Computed values

Q: What does a learned potential, in random cells that it relaxed and DFT didn't give for Sc₃SbTe₂ (R-3m, No. 166) (pair: Sb Te)?
A: The chemical ordering energy from an ML potential on its own optimized structures, without DFT reoptimization is 13 meV per atom.